First-principles data

| formula | symmetry | system | functional | result |
|---|---|---|---|---|
| CN | Pnnm | -1.5% biaxial strain in the (010) plane | mBEEF | energy relative to the unstrained structure 9.845 meV atom⁻¹; mean in-plane stress σ∥ (positive = tensile) -16.50 GPa |
| GaAl2P2Sb | I-4m2 | -3.6% uniaxial strain along [001] | PET-MAD-S 1.6+D3(BJ) (machine-learned potential) | energy relative to the unstrained structure 6.625 meV atom⁻¹; tension-positive uniaxial stress -2.456 GPa |
| SnPbSSe | R3m | (0001) biaxial strain, ε = +2.4% | PBEsol | energy relative to the unstrained structure 7.083 meV atom⁻¹; mean in-plane stress σ∥ (positive = tensile) 1.779 GPa |
| BAlAs2 | Pmm2 | -3% biaxial strain in the (001) plane | SCAN+rVV10 | energy relative to the unstrained structure 20.13 meV atom⁻¹; mean in-plane stress σ∥ (positive = tensile) -6.279 GPa |
| ordered Ge0.75Si0.25 | Pmma | +3% (010) biaxial strain, out-of-plane dimension fixed | PET-MAD-S 1.6 (machine-learned potential) | energy relative to the unstrained structure 20.04 meV atom⁻¹; mean in-plane stress σ∥ (positive = tensile) 4.503 GPa |
| rock salt magnesium selenide | Fm-3m | -3% (001) biaxial strain, out-of-plane dimension fixed | WC | energy relative to the unstrained structure 20.73 meV atom⁻¹; mean in-plane stress σ∥ (positive = tensile) -5.858 GPa |
| α-germanium telluride | R3m | +0.75% shear deformation between [0001] and [1-100] | optB88-vdW | energy relative to the unstrained structure 0.122 meV atom⁻¹; shear stress τ 0.145 GPa |
| Ir3CoSb4Te4 | R3 | (0001) biaxial strain, ε = +1.2% | SCAN+rVV10 | energy relative to the unstrained structure 4.918 meV atom⁻¹; mean in-plane stress σ∥ (positive = tensile) 3.051 GPa |